DFT results

In experiments on SiC (phase not stated), the work function is 3.5 eV (apparent (Richardson) work function, thermionic emission). rev-vdW-DF2 predicts that SiC(11-20) (R-3m) (thickness t = 10.8 Å) has a work function of 5.10 eV. GGA-PBEsol gives TiSiN2O (Cc) a lattice constant a of 9.548 Å, a lattice constant b of 5.806 Å, a lattice constant c of 5.087 Å, a density of 2.825 g/cm³, a mean distance to the nearest neighbour of 1.710 Å and a β of the conventional cell of 90.11 °. PBE+D3(BJ) predicts that a 2D sheet of ordered In0.5Ga0.5S (P6_3mc) (number of layers: 1) has an energy of formation of -0.57 eV/atom. PBE+D3(BJ) predicts that a 2D sheet of ordered In0.5Ga0.5Se (P6_3mc) (2-layer stack) has a theoretical band gap of 1.04 eV.